DFT results

compound & space group & system & theory & remark & result \\
\hline
HfCu$_4$Al & F$\bar{4}$3m, #216 & neutral antisite Cu on the Hf sublattice (Cu$_\text{Hf}$), supercell of 48 atoms & r2SCAN+SOC & - & DOS within ~0.4 eV of E$_F$ 0.333 states/eV per atom \\
ScPtPdNi & Pmmm, #47 & - & r²SCAN & - & DOS within ~0.4 eV of E$_F$ 0.602 states/eV per atom; spin polarization near E$_F$ -53.13 %; highest spin moment of any atom 0.542 μB \\
SnNi$_3$S$_2$Se$_2$ & C2, #5 & - & vdW-DF & - & DOS within ~0.4 eV of E$_F$ 0.795 states/eV per atom \\
In$_7$Sn$_5$ & Pmm2, #25 & - & r²SCAN & - & DOS within ~0.4 eV of E$_F$ 0.454 states/eV per atom \\
Ag$_2$CuAl$_9$ & P$\bar{3}$, #147 & neutral Ag self-interstitial (Ag$_\text{i}$), supercell of 36 atoms & LDA & - & DOS within ~0.4 eV of E$_F$ 0.342 states/eV per atom \\
Ti$_6$RuCu$_5$ & Cm, #8 & neutral Ti-site vacancy (V$_\text{Ti}$) (site 3 of 4), supercell of 36 atoms & HSE06 & - & DOS within ~0.4 eV of E$_F$ 0.568 states/eV per atom \\
SrCaCu$_2$P$_2$ & P$\bar{3}$m1, #164 & neutral Ca-site vacancy (V$_\text{Ca}$), supercell of 24 atoms & AM05 & - & DOS within ~0.4 eV of E$_F$ 0.226 states/eV per atom \\
MnFeSi$_2$ & P4/mmm, #123 & Zn atom occupying a Fe lattice site (Zn$_\text{Fe}$), site fraction 1/8 & optPBE-vdW & - & DOS within ~0.4 eV of E$_F$ 0.669 states/eV per atom \\
Ca$_2$Y$_3$S$_6$ & C2/m, #12 & neutral Xe interstitial (Xe$_\text{i}$), supercell of 33 atoms & HSE06 & - & DOS within ~0.4 eV of E$_F$ 0.205 states/eV per atom \\
TiPt$_5$P & P4/mmm, #123 & neutral Ti-site vacancy (V$_\text{Ti}$), supercell of 28 atoms & HISS & doubtful & DOS within ~0.4 eV of E$_F$ 0.192 states/eV per atom \\
BaAg$_2$BiP & P4/nmm, #129 & - & r²SCAN & - & DOS within ~0.4 eV of E$_F$ 0.231 states/eV per atom \\
WRuCu$_2$Al$_6$ & Amm2, #38 & neutral antisite W on the Cu sublattice (W$_\text{Cu}$) (14-fold site), supercell of 30 atoms & PBEsol & - & DOS within ~0.4 eV of E$_F$ 0.417 states/eV per atom \\
MnCu$_3$Te$_4$ & P$\bar{4}$3m, #215 & - & LDA & - & DOS within ~0.4 eV of E$_F$ 0.466 states/eV per atom; spin polarization near E$_F$ 50.92 %; highest spin moment of any atom 2.426 μB; E$_{MCA}$ (positive: easy axis, negative: easy plane) 0.000 meV/atom; magnetocrystalline anisotropy energy per unit volume (positive values favor an easy axis) 0.000 MJ/m³; orbital magnetic moment of the most magnetic element 0.108 μB \\
fcc Ir & Fm$\bar{3}$m, #225 & - & r2SCAN+SOC & - & DOS within ~0.4 eV of E$_F$ 0.902 states/eV per atom \\
YTaGe & I4/mmm, #139 & - & optB88-vdW & - & DOS within ~0.4 eV of E$_F$ 0.888 states/eV per atom \\
TiTa$_5$W$_6$ & C2/m, #12 & neutral W-site vacancy (V$_\text{W}$) (next to 6 Ta and 2 Ti), supercell of 24 atoms & GAM & - & DOS within ~0.4 eV of E$_F$ 1.038 states/eV per atom \\